crystal; symmetry; method; HSE06 band gap reduction due to spin-orbit coupling [eV]
Li₂HfAs₂; P3̄m1, trigonal; HSE06 with spin-orbit coupling; 0.00